Calculated properties

1. hexagonal yttrium hydroxide: r2SCAN rms displacement along one axis at 298 K (Y) 0.077 Å, rms displacement along one axis at 298 K (O) 0.095 Å, rms displacement along one axis at 298 K (H) 0.185 Å